Calculated properties

Compound & Symmetry & System & Theory & Remark & Calculated band gap [eV] \\
\hline
CaCo2O6 & P-31m & +2.25% uniaxial strain along [11-20], other dimensions held & HSE06 & doubtful: the cells may be in different spin or electronic states, so their differences needn't come from the stated change & 0.83 \\
Al$_3$AuAs$_2$Se$_2$ & P$\bar{4}$m2, tetragonal & - & PBEsol+U & - & 0.43 \\
Sn$_3$Pb$_3$S$_2$Se$_4$ & P$\bar{3}$m1, trigonal & +0.75% uniaxial strain along [1-100] & HISS+SOC & doubtful: so small a gap may close between the k-points & 0.05 \\
AgAuRb$_2$Te$_2$ & C2/m, monoclinic & on the lattice of Rb2AuAgSe2 & mTASK & - & 2.52 \\